Computed values

Task: estimate the result of a mean-field microkinetic model on RPBE//rev-vdW-DF2 (worse than guessing on published processes) for thermal ALD of Ni on Ni(111) from Ni(tmeda)Cl2, then CH3CH2I, then H2 (doses: 10 Pa for 2 s then 100 Pa for 10 s then 100 Pa for 10 s, with 5 s purges, tmeda: tetramethylethylenediamine) (remark: this model missed its lab check; the model has no sink for the precursor's carbon, so any that stays limits growth; the precursor may be bound too weakly, as this method favours another spin; self-limited growth, with solid C favoured).
Answer: net Ni gain per ALD cycle at a substrate temperature of 300 °C 0.37 atoms/nm²

Q: What does a mean-field microkinetic model on r²SCAN+rVV10//rev-vdW-DF2 (worse than guessing on published processes) give for thermal ALD of NiSi on Ni/Si-terminated NiSi(010) (axes b < a < c) from Ni(dmap)2, then Si2Cl6, then H2 (doses: 10 Pa for 2 s then 100 Pa for 10 s then 100 Pa for 10 s, with 5 s purges, dmap: 1-dimethylamino-2-propoxide) (remark: this model missed its lab check; growth from the precursor alone may be false; the precursor already loosens a ligand as it lands; the model has no sink for the precursor's carbon, so any that stays limits growth; saturation is unsure, as dense layers rebuild the surface; unlimited, CVD-like growth from an endless supply of gas, off the film's composition, with solid C favoured; not yet steady)?
A: The net Ni gain per ALD cycle at a substrate temperature of 300 °C is 2.9 atoms/nm² and the net Si gain per ALD cycle at a substrate temperature of 300 °C is 0.00 atoms/nm².